Simulation summary

When monoclinic Fe₇Ni (space group P2/m) is calculated with MACE-MPA-0 (machine-learned potential), the polycrystalline shear modulus in the Voigt-Reuss-Hill approximation is 84.40 GPa, the E_VRH is 221.0 GPa, the isotropic Poisson ratio (VRH) is 0.309, the isotropic aggregate VP is 6.226 km s⁻¹, the isotropic aggregate VS is 3.272 km s⁻¹ and the Debye characteristic temperature from elastic data is 478.0 K.